Computed values

With r²SCAN+rVV10, we obtain for Rb2SrSe2O6 (space group R-3m) a formation enthalpy of -1.78 eV per atom.
Calculations on Y3Si3O10F (space group P21/c) with r2SCAN meta-GGA yield a formation enthalpy of -3.56 eV per atom.
With r²SCAN+rVV10, we obtain for AlGeSe (space group R-3m) a formation enthalpy of -0.58 eV per atom.
Calculations on A15 Ti3Ir (space group Pm-3n) with r²SCAN+rVV10 yield a formation enthalpy of -0.61 eV per atom.
Calculations on VSi28C3 (space group I-43m) with B3LYP yield a formation enthalpy of 0.22 eV per atom.
With HSE06+D3, we obtain for Al5As3S3 (space group Pmm2) a formation enthalpy of -0.81 eV per atom.
Calculations on Ni32B24C (space group C2) (no spin) with r2SCAN meta-GGA yield a formation enthalpy of -0.23 eV per atom.
With HSEsol, we obtain for Pb15BiTe16 (space group Im-3m) a formation enthalpy of -0.41 eV per atom.
Calculations on Ga3Zn3Nb (space group R-3m) with r2SCAN meta-GGA yield a formation enthalpy of -0.20 eV per atom.
With r²SCAN+rVV10, we obtain for BaCuSeF (space group P4/nmm) a formation enthalpy of -2.28 eV per atom.
With HSE06 hybrid DFT, we obtain for SrMnGe2O6 (space group C2/c) a formation enthalpy of -2.13 eV per atom.
With r2SCAN meta-GGA, we obtain for TiNi2Cu (space group Pmmn) a formation enthalpy of -0.33 eV per atom.
With r²SCAN+rVV10, we obtain for CaCu3Se3 (space group R-3) a formation enthalpy of -0.74 eV per atom.
With r2SCAN meta-GGA, we obtain for InAu8Ag2 (space group C2/m) a formation enthalpy of -0.06 eV per atom.
Calculations on Ti2AlC MAX phase (space group P63/mmc) with r2SCAN meta-GGA yield a formation enthalpy of -0.79 eV per atom.
With HSE06+D3, we obtain for CaZn2N2 (space group P-3m1) a formation enthalpy of -0.53 eV per atom.